First-principles data

According to HSE06 ΔSCF on r2SCAN+rVV10 geometries, a Cl atom (bonded to Hf of the surface) of reacted HCl (split into Cl (on Hf) and H (on O)) on hydroxylated monoclinic HfO2(-111), with 2.3 terminal OH and 2.3 bridging OH per nm² (coverage 0.76 per nm²) (remark: not checked against measurements; other products may be lower) has a core-level Cl 2p3/2 binding-energy shift (relative to Cl bonded to H in gaseous HCl) of -4.54 eV.
At the r2SCAN+rVV10 level, Cu_5 on ML 1T-PtSe$_2$ (lowest form found, unreacted with the surface) (remark: this method missed its lab check; the flat form isn't level) shows a binding energy per atom against isolated adatoms (positive if bound) of 0.53 eV, an energy to detach one atom as an isolated adatom of 0.96 eV, an energy per atom relative to the bulk metal of 1.47 eV and a binding energy per atom against free atoms (positive if bound) of 2.66 eV.
According to LAK + Landauer transport, the N interstitial at the (111) twin boundary of MnP-type NiSi (0.88 solute atoms per nm²) (remark: the same calculation in r2SCAN missed its lab check on pure metals' clean boundaries; may not be converged) has a specific resistance added to the clean boundary's of -0.090 fΩ m², a specific resistance of 1.54 fΩ m², a mean electron reflection probability of 48.2 % and a Landauer conductance per area of 0.3142 ×10¹⁵ S/m².
According to r2SCAN on r2SCAN+rVV10 geometries, one Ne atom in amorphous Nb2O5 (at one cell's bottleneck, in a ring of 5 Nb and 5 O atoms, centred 2.02 Å from the nearest atom of the undisturbed glass, closest contact Ne to O 2.32 Å) (remark: not checked against measurements; a learned potential made the glass; the top is approximate, as no saddle converged) has a barrier to permeation (highest point of the easiest path through the glass, relative to the free gas) of 1.16 eV and a barrier to diffusion (highest point of the easiest path through the glass, relative to the lowest site) of 1.13 eV.
At the rev-vdW-DF2 level, SiH$_3$SiH$_2$SiH$_2$ adsorbed on CsCl-type RuSi(110) with Ru/Si termination (remark: this method missed its lab check; an adsorbate has partly split) shows a formation energy (against SiH4(g) and H2(g)) of -3.32 eV.
At the r2SCAN+rVV10 level, (Mg, Si)-codoped w-AlN with Mg on 12.5% and Si on 12.5% of cation sites (stress-free, one quasi-random Al36Mg6Si6N48 cell) (remark: not checked against measurements) shows a lattice constant a of 3.114 Å and a lattice constant c of 4.981 Å.
At the PBEsol + Landauer transport level, the 45° asymmetrical ($\bar{3}$ 0 $\bar{1}$)//(5 $\bar{3}$ 4) boundary in C11b-structured WSi$_2$ (remark: the same calculation in r2SCAN missed its lab check on pure metals' clean boundaries; sensitive to the cell, as the crystal has few channels; a form of nearly equal energy has another resistance) shows a specific resistance of 23.4 fΩ m², a mean electron reflection probability (incident from the (-3 0 -1) grain) of 76.4 %, a mean electron reflection probability (incident from the (5 -3 4) grain) of 77.9 % and a Landauer conductance per area of 0.03303 ×10¹⁵ S/m².
According to r2SCAN + Landauer transport, the hcp Ru (10$\bar{1}$3)[1$\bar{2}$10] symmetrical tilt grain boundary containing Ta (substituting for Ru, 4.5 solute atoms per nm²) (remark: this method missed its lab check on pure metals' clean boundaries; may not be converged) has a specific resistance added to the clean boundary's of 0.179 fΩ m², a specific resistance of 0.497 fΩ m², a mean electron reflection probability of 46.6 % and a Landauer conductance per area of 0.9378 ×10¹⁵ S/m².
At the ωB97M-V//PBE0-D3(BJ) level, the gas-phase reaction W(OtBu)6 → W(OH)(OtBu)5 + Me2C=CH2 (remark: not checked against measurements) shows a reaction enthalpy at 298 K of 61.2 kJ/mol, a Gibbs energy of reaction at 298 K and 1 bar of 0.0 kJ/mol, a Gibbs energy of reaction at 500 K and 1 bar of -41 kJ/mol and a Gibbs energy of reaction at 700 K and 1 bar of -83 kJ/mol.
At the PBE0-D3(BJ)//ωB97X-D3(BJ) level, the gas-phase dissociative electron attachment e⁻ + Zr(vinyl)Cl3 → Zr(vinyl)Cl2⁻ (rearranged) + Cl (remark: not checked against measurements) shows a thermochemical threshold energy at 0 K of 2.70 eV.
According to HSE, a Mo$_{W}$ center in tungstia (WO$_3$) [P2$_1$/c, #14] (with the pure elements as reservoirs) (remark: not converged with the cell's size; a hybrid suits this metal reservoir poorly; not checked against measurements) has a formation energy with Fermi level at valence band top (charge -2) of 6.28 eV.
According to scalar-relativistic MP2, an isolated neutral Ne–S atom pair (lowest electronic state found, relative to the separate atoms) (remark: not checked against measurements) has an interaction energy (1.4 Å apart) of 6.387 eV, an interaction energy (1.5 Å apart) of 4.666 eV, an interaction energy (1.6 Å apart) of 3.573 eV, an interaction energy (1.8 Å apart) of 2.438 eV, an interaction energy (2 Å apart) of 1.315 eV and an interaction energy (2.2 Å apart) of 0.642 eV.
According to PBEsol on HSE06 geometries, Fe on Ga's site in wurtzite GaN [P63mc] (charge 0, spin 5/2, about C3v symmetry) has a net spin on all the Fe atoms of 3.83 electrons, a net spin on all the Ga atoms of 0.18 electrons and a net spin on all the N atoms of 0.99 electrons.
According to PBE0-D3(BJ)/SMD//B3LYP-D4, the aqueous cleavage of the Sn-O bond of Sn(OH)3-OIn(OH)2(H2O) (a cluster model of an oxide of In, Ga, Zn or Sn, such as IGZO or ITO) by HF with H3O⁺ (3 further explicit waters, etchant at 1 mol/L, its parts already together, a path on which the metal first binds the new group) (remark: this method missed its lab check; includes the metal's uptake of water; the metal may hold too few waters; forms with a further bridge, which can be much lower, were left out) has a Gibbs energy of the reactant complex relative to the separated reactants (25 °C) of -130.2 kJ/mol, a Gibbs energy of the first transition state relative to the separated reactants (Sn-F forms, 25 °C) of -104.5 kJ/mol, a Gibbs energy of the intermediate relative to the separated reactants (with the bond whole and a new group other than water on the metal, 25 °C) of -157.1 kJ/mol, a Gibbs energy of the second transition state relative to the separated reactants (Sn-O breaks, 25 °C) of -106.1 kJ/mol and a Gibbs energy of the product complex relative to the separated reactants (25 °C) of -118.1 kJ/mol.
According to r²SCAN, a N$_{i}$ center in 4H-carborundum (in its lowest form at each charge) (remark: not checked against measurements) has a relaxation volume (charge +1, Fermi level at the valence band top) of 10.6 Å³, a relaxation volume (charge +1, Fermi level at the conduction band bottom) of 10.9 Å³, a slope of the formation energy with tensile biaxial strain in the (001) plane (charge +1, Fermi level at the valence band top) of -327 meV/%, a slope of the formation energy with tensile strain under uniaxial stress along [100] (charge +1, Fermi level at the valence band top, minimum over orientations) of -176 meV/% and a slope of the formation energy with tensile strain under uniaxial stress along [100] (charge +1, Fermi level at the valence band top, maximum over orientations) of -40 meV/%.
At the PBE0-D3(BJ)//ωB97X-D3(BJ) level, the gas-phase dissociation W(CO)5(NCMe) → W(CO)4(NCMe) + CO (NCMe: acetonitrile) (remark: not checked against measurements) shows a bond dissociation energy at 0 K of 1.92 eV.